Q: What does PBE+D3(BJ) give for the (001) face of bismuth antimonide (BiSb) in P2/m, no. 10 (19.2 Å slab)?
A: The theoretical band gap is 0.0 eV.